ordered Hf$_{0.25}$Zr$_{0.75}$Se$_{0.5}$S$_{1.5}$ [C2] by GGA-PBEsol (remark: doubtful: it includes the strain energy of another functional's geometry) -> mixing energy relative to HfZr$_{3}$S$_{8}$ and HfZr$_{3}$Se$_{8}$ in the C222 structure 11.42 meV/atom